Simulation summary

Within LAK on r²SCAN+rVV10 geometries, Ta-substituted 2H-MoTe$_{2}$ (P63/mmc, 2% of Mo replaced, N_Ta = 2.6×10²⁰ cm⁻³) (neutral dopants periodically arranged in the layered bulk, cell fixed to the undoped r2SCAN+rVV10 one, spin-orbit interaction omitted) (remark: the same calculation in HSE06 missed its lab check) is found to have an optical effective mass along c of the undoped host in the rigid-band approximation at the same hole concentration of 1.71 m0 and a rigid-band in-plane (⊥ c) optical effective mass of the undoped host at the same hole density of 0.971 m0. As-doped Si$_{3}$Ge (P-4m2, 1.04% of Si sites substituted, 3.8×10²⁰ cm⁻³) (ordered alloy host, neutral periodic dopants, site surrounded by 2 Si and 2 Ge, undoped r2SCAN lattice kept, Wyckoff site symmetry mm2, no SOC) was studied in HSE06 on r²SCAN geometries (remark: this method missed its lab check; another form is close in energy, and other methods may prefer it), where its optical effective mass along the c axis (undoped host, rigid bands, same electron concentration) equals 0.350 m0 and its rigid-band optical mass m*$_{opt}$ perpendicular to c of the undoped crystal at matched electron density equals 0.470 m0. Br-substituted 2H-WSe$_{2}$ (P63/mmc, 2.08% of Se replaced, N_Br = 6.7×10²⁰ cm⁻³) (neutral dopants periodically arranged in the layered bulk, cell fixed to the undoped r2SCAN+rVV10 one, spin-orbit interaction omitted) was studied in TASK on r²SCAN+rVV10 geometries (remark: the same calculation in HSE06 missed its lab check), where its optical effective mass along the c axis (undoped host, rigid bands, same electron concentration) equals 0.722 m0 and its rigid-band optical mass m*$_{opt}$ perpendicular to c of the undoped crystal at matched electron density equals 0.514 m0. Within TASK on r²SCAN geometries, I_S-doped wurtzite CdS (P63mc, 1.39% of S sites, 2.8×10²⁰ cm⁻³) (ordered neutral dopants, r2SCAN+rVV10 lattice parameters of the pristine host, spin-orbit coupling neglected) (remark: the same calculation in HSE06 missed its lab check) is found to have an optical effective mass along the c axis (undoped host, rigid bands, same electron concentration) of 0.306 m0 and a rigid-band optical mass m*$_{opt}$ perpendicular to c of the undoped crystal at matched electron density of 0.346 m0. Within r²SCAN, Be-doped GaAlAs$_{2}$ (P-4m2, 3.12% of Al sites substituted, 3.4×10²⁰ cm⁻³) (periodically doped ordered alloy, neutral impurities, r2SCAN cell parameters from before doping, excluding SOC) (remark: the same calculation in HSE06 missed its lab check) is found to have an optical effective mass along c of the undoped host in the rigid-band approximation at the same hole concentration of 0.465 m0 and a rigid-band in-plane (⊥ c) optical effective mass of the undoped host at the same hole density of 0.469 m0. Within LAK on r²SCAN geometries, GaAlAs2 (P-4m2) with Se on 1.56% of the As sites (3.4×10²⁰ cm⁻³) (ordered alloy, periodic array of neutral dopants, at the undoped r2SCAN lattice, no spin-orbit coupling) (remark: the same calculation in HSE06 missed its lab check) is found to have an optical effective mass along the c axis (undoped host, rigid bands, same electron concentration) of 0.362 m0 and a rigid-band optical mass m*$_{opt}$ perpendicular to c of the undoped crystal at matched electron density of 0.290 m0. Within r²SCAN, Sn-doped α-Ga$_{2}$O$_{3}$ (R-3c) with 3.12% of the Ga sites substituted (1.3×10²¹ cm⁻³) (non-SOC calculation, ordered array of neutral impurities, host at its undoped r2SCAN lattice constants) (remark: the same calculation in HSE06 missed its lab check) is found to have an optical effective mass along the c axis (undoped host, rigid bands, same electron concentration) of 0.454 m0 and a rigid-band optical mass m*$_{opt}$ perpendicular to c of the undoped crystal at matched electron density of 0.431 m0. anatase TiO$_{2}$:W (I41/amd) with W_Ti on 6.25% of Ti sites, 1.8×10²¹ cm⁻³ (non-SOC calculation, ordered array of neutral impurities, host at its undoped r2SCAN lattice constants) was studied in TASK on r²SCAN geometries (remark: the same calculation in HSE06 missed its lab check), where its optical effective mass along the c axis (undoped host, rigid bands, same electron concentration) equals 20.8 m0 and its rigid-band optical mass m*$_{opt}$ perpendicular to c of the undoped crystal at matched electron density equals 0.995 m0. Within LAK on r²SCAN geometries, F_O-doped Zn$_{2}$SnO$_{4}$ (P$_{4122}$) at 6.25% site fraction, 3.1×10²¹ F/cm³ (ordered neutral dopants, site coordinated by 3 Zn + 1 Sn, undoped-host r2SCAN lattice, point symmetry 1, no SOC) (remark: the same calculation in HSE06 missed its lab check; another form is close in energy, and other methods may prefer it) is found to have an optical effective mass along the c axis (undoped host, rigid bands, same electron concentration) of 0.566 m0 and a rigid-band optical mass m*$_{opt}$ perpendicular to c of the undoped crystal at matched electron density of 0.579 m0.